rev-vdW-DF2 gives TiF4 adsorbed on Al-terminated γ-TiAl(110) precovered with 6.6 C2H5 per nm² (supercell area of 1.37 nm²) (remark: this method missed its lab check on clean surfaces; the surface itself rearranges; the layer rearranges into a higher form than its reference, and a lower one may exist; may include a further rebuilding of the surface) a binding energy to the surface (negative if bound) of -0.12 eV and a ΔΔE_ads vs. clean surface (positive = weaker binding) of 2.38 eV.
RPBE-D3//r2SCAN+rVV10 predicts that SiMe3(NMe2) adsorbed on α-cristobalite SiO2(101) with 4.9 OCH3 per nm² (molecular adsorption, coverage 0.61 nm⁻²) (remark: not checked against measurements; at best metastable, as a reacted form is lower in r2SCAN+rVV10) has a ΔE_ads (negative means binding) of -0.44 eV.
RPBE-D3//r2SCAN+rVV10 gives SiH₂Cl₂ adsorbed on OH/H₂O-terminated AlN(0001), 3 OH and 1 H₂O per 4 top Al atoms (molecular adsorption, coverage 1.00 nm⁻²) (remark: not checked against measurements; the slab has an unscreened polarization field; the surface is metastable, as it has a lower form; at best metastable, as a reacted form is lower in r2SCAN+rVV10; a bond of the surface opens) a ΔE_ads (negative means binding) of -0.27 eV.
r2SCAN+rVV10 gives Ti(NMe2)4 adsorbed on Ge(100)-(2×1), with one OH and one H on each dimer, and every OH on the same side of the row (molecular adsorption, coverage 0.78 nm⁻²) (remark: not checked against measurements; at best metastable, as a reacted form is lower in r2SCAN+rVV10) a ΔE_ads (negative means binding) of -1.03 eV.
ωB97M-V//r2SCAN+rVV10 gives B₂H₆ adsorption on clean P6_3mc ZnO(101̄0) (molecular adsorption, coverage 0.75 nm⁻²) (remark: not checked against measurements; at best metastable, as a reacted form is lower in r2SCAN+rVV10) a ΔE_ads (negative means binding) of -0.66 eV.
r2SCAN+rVV10//rev-vdW-DF2 gives Sc(Me-amd)Cp2 adsorbed on Al/Sc-terminated Al3Sc(111) precovered with 6.9 CH3 per nm² (2.03 nm² cell, Me-amd: N,N'-dimethylacetamidinate) (remark: the same calculation in rev-vdW-DF2 missed its lab check on clean surfaces) a binding energy to the surface (negative if bound) of -0.72 eV.
r2SCAN+rVV10 predicts that Zr(NMe2)4 adsorbed on fluorinated bixbyite In2O3(111), with 3.4 bridging F per nm² (molecular adsorption, coverage 0.56 nm⁻²) (remark: not checked against measurements; a bond of the surface opens) has a ΔE_ads (negative means binding) of -3.17 eV.
optB88-vdW//rev-vdW-DF2 gives Al(CH3CH(CH2)CH3)3 adsorbed on Al/Ni-terminated NiAl(110) precovered with 1.8 dmap per nm² (1.64 nm² cell, dmap: 1-dimethylamino-2-propoxide) (remark: the same calculation in rev-vdW-DF2 missed its lab check on clean surfaces) a binding energy to the surface (negative if bound) of -0.99 eV.
r2SCAN+rVV10 predicts that the MoF₆ adsorption complex on clean Ni(111) (molecular adsorption, coverage 1.20 nm⁻²) (remark: this method missed its lab check) has a ΔE_ads (negative means binding) of -1.94 eV.
rev-vdW-DF2//r2SCAN+rVV10 gives SiMe4 adsorbed on hydroxylated β-Ga2O3(010), with 5.8 terminal OH and 5.8 bridging OH per nm² (coverage 0.73 per nm², intact) (remark: not checked against measurements) a ΔE_ads (negative means binding) of -0.42 eV.
rev-vdW-DF2 predicts that MoI₄ on NH-precovered Mo(110) (10.7 NH/nm²) (supercell area of 1.12 nm²) (remark: this method missed its lab check on clean surfaces; the layer rearranges into a higher form than its reference, and a lower one may exist) has a binding energy to the surface (negative if bound) of -2.91 eV.
r2SCAN+rVV10//rev-vdW-DF2 gives the CH₃CH₂CH₂CH₃ adsorbate on Rh(100) (remark: the same calculation in rev-vdW-DF2 missed its lab check) a binding energy to the surface (negative if bound) of -0.74 eV and a formation energy relative to CH₄(g) and H₂(g) of 1.48 eV.
r2SCAN+rVV10//rev-vdW-DF2 gives Ru(acac)2(CO)2 adsorbed on Ru(10-11) (acac: acetylacetonate) (remark: the same calculation in rev-vdW-DF2 missed its lab check) a binding energy to the surface (negative if bound) of -5.49 eV and a ΔEf [Ru(s), CH₄(g), H₂O(g), H₂(g) reference] of 10.71 eV.
r2SCAN+rVV10//rev-vdW-DF2 gives CH₃OH_ad on the iridium (111) facet already bearing Cp ligands at a surface density of 1.9 nm⁻² (supercell area of 1.61 nm²) (remark: the same calculation in rev-vdW-DF2 missed its lab check on clean surfaces; the layer has a lower arrangement that the search missed) a binding energy to the surface (negative if bound) of -0.64 eV.
rev-vdW-DF2 gives Al(CH3CH(CH2)CH3)3 adsorbed on Al-terminated RuAl(100) precovered with 3.7 Cl per nm² (supercell area of 1.61 nm²) (remark: this method missed its lab check on clean surfaces) a binding energy to the surface (negative if bound) of -2.02 eV and a ΔΔE_ads vs. clean surface (positive = weaker binding) of -0.33 eV.
r2SCAN+rVV10 predicts that SiH(NMe2)3 adsorbed on bare hexagonal La2O3(0001) (molecular adsorption, coverage 0.83 nm⁻²) (remark: not checked against measurements) has a ΔE_ads (negative means binding) of -1.35 eV.
RPBE//rev-vdW-DF2 predicts that SiCl₄/Mo₃Si(110) (Si termination, N(CH₃)₂ precoverage 3.7 nm⁻²) (supercell area of 1.35 nm²) (remark: the same calculation in rev-vdW-DF2 missed its lab check on clean surfaces; the search may have missed a lower arrangement of the layer) has a binding energy to the surface (negative if bound) of 0.18 eV and a ΔΔE_ads vs. clean surface (positive = weaker binding) of -0.12 eV.
rev-vdW-DF2 predicts that SiCl3N(CH3)2 adsorbed on Si/Ti-terminated Ti5Si3(0001) (remark: this method missed its lab check; the program warned about an electronic state; some starts fell apart, so it may be short-lived) has a binding energy to the surface (negative if bound) of -1.10 eV and a formation energy w.r.t. CH₄(g), NH₃(g), SiH₄(g), HCl(g) and H₂(g) of -2.19 eV.
RPBE//rev-vdW-DF2 predicts that Al(CH3)2Cl adsorbed on Al-terminated Al3Ta(110) precovered with 5.7 I per nm² (1.4 nm² cell) (remark: the same calculation in rev-vdW-DF2 missed its lab check on clean surfaces) has a binding energy to the surface (negative if bound) of -0.01 eV.
r2SCAN+rVV10 in VASP predicts that adsorbed AsH₃ on a bare β-Si₃N₄ (0001) surface (molecular adsorption, coverage 0.67 nm⁻²) (remark: not checked against measurements; the surface is metastable, as it has a lower form; at best metastable, as a reacted form is lower in r2SCAN+rVV10) has a ΔE_ads (negative means binding) of -1.58 eV.
r2SCAN+rVV10//rev-vdW-DF2 gives Si₃H₈ on CH₃CH(CH₃)O-covered C54 TiSi₂(111) (Si-terminated, initially 4.4 CH₃CH(CH₃)O/nm²) (supercell area of 1.36 nm²) (remark: the same calculation in rev-vdW-DF2 missed its lab check on clean surfaces; the surface itself rearranges; the layer rearranges into a lower form than its reference; an adsorbed state may be short-lived; it may split as it lands; the search may have missed a lower arrangement of the layer) a binding energy to the surface (negative if bound) of -0.32 eV.
optB88-vdW//rev-vdW-DF2 gives CH3Cl adsorbed on Al/Cu-terminated θ-CuAl2(101) (remark: the same calculation in rev-vdW-DF2 missed its lab check) a binding energy to the surface (negative if bound) of -0.34 eV and a formation energy referenced to gas-phase CH₄, HCl and H₂ of 0.49 eV.
r2SCAN+rVV10//rev-vdW-DF2 predicts that Ni(iPr-amd)2 adsorbed on Ni/Si-terminated NiSi(111) precovered with 1.3 N(CH3)2 per nm² (1.54 nm² cell, iPr-amd: N,N'-diisopropylacetamidinate) (remark: the same calculation in rev-vdW-DF2 missed its lab check on clean surfaces; the layer rearranges into a higher form than its reference, and a lower one may exist) has a binding energy to the surface (negative if bound) of -3.19 eV and a ΔΔE_ads vs. clean surface (positive = weaker binding) of 0.69 eV.
rev-vdW-DF2//r2SCAN+rVV10 predicts that ZrCl₄ on the (111) face of fluorinated bixbyite Y₂O₃ with 9.3 F/nm² (molecular adsorption, coverage 0.52 nm⁻²) (remark: not checked against measurements; one of several forms of this termination) has a ΔE_ads (negative means binding) of -2.21 eV.